Computed values

Al1 B2 Ir5 Mg2 [P4/mbm, No. 127] by r2SCAN => worst-axis ρ0λ 23.7 ×10⁻¹⁶ Ω m²
Cu2 Ge1 Pt2 [R-3m, No. 166] by r2SCAN => average Bader charge of Pt -0.58 e, average Bader charge of Cu 0.24 e, average Bader charge of Ge 0.69 e
F2 Mn1 S2 Sr2 [P-4m2, No. 115] by r2SCAN => bandgap pressure coefficient αP -4.8 meV/GPa, calculated derivative of the band gap with respect to ln V 0.30 eV, calculated derivative of the smallest direct gap with respect to ln V 0.55 eV, normalized volume derivative of the magnetic moment, (V/M)(dM/dV) 0.21, incompressibility K 61.9 GPa
Hf2 Ir9 Sc1 [P4/mmm, No. 123] by r2SCAN => absorptive part of the interband relative permittivity at 3 eV 23, absorptive part of the interband relative permittivity at 5 eV 15